1. AgBa2LiTe4 (P-4m2): r2SCAN+rVV10 computed band gap 0.00 eV
2. double perovskite TaSmSr2O6: HSE06 (remark: 4f levels left out) computed band gap 5.37 eV
3. LaYAl2O6 (R32): HSE06 computed band gap 6.18 eV
4. HgBiRbSe3 (Cmcm): HSE06 computed band gap 1.68 eV